First-principles data

diamond (carbon), Si_C–Cᵢ pair, charge +1, spin 1/2, about Cs symmetry, nucleus: C with 4 C at 1.36 to 1.54 Å, 2.31 Å from the atom with the most spin by hybrid DFT (HSE06) -> isotropic ¹³C hyperfine coupling constant 34.8 MHz, axial component b of the carbon-13 hyperfine tensor (A∥ = a + 2b) 3.35 MHz, ∫(ρ↑ − ρ↓) dV over the atom's Voronoi cell 0.021 electrons, spin-up minus spin-down s occupation in the atom's PAW sphere 0.005 electrons, atomic p spin population ρp (PAW sphere) 0.014 electrons
4H-SiC (space group P63mc), Au on Si's site, 4H polytype, charge +1, spin 1, on the hexagonal site of Si, about Cs symmetry, nucleus: C with 3 Si at 1.87 to 1.90 Å and 1 Au at 2.09 Å, 3.45 Å from the atom with the most spin, mean of 2 alike by hybrid DFT (HSE06) (remark: the ground state is unsure) -> isotropic ¹³C hyperfine coupling constant 5.18 MHz, axial component b of the carbon-13 hyperfine tensor (A∥ = a + 2b) 7.03 MHz, ∫(ρ↑ − ρ↓) dV over the atom's Voronoi cell 0.159 electrons, spin-up minus spin-down s occupation in the atom's PAW sphere 0.004 electrons, atomic p spin population ρp (PAW sphere) 0.083 electrons